AlCTaZr (space group Imm2, no. 44) / SOGGA (remark: doubtful: it includes the strain energy of another functional's geometry) / enthalpy of mixing ΔH_mix from the P63/mmc end members Ta2AlC and Zr2AlC: -14.93 meV atom⁻¹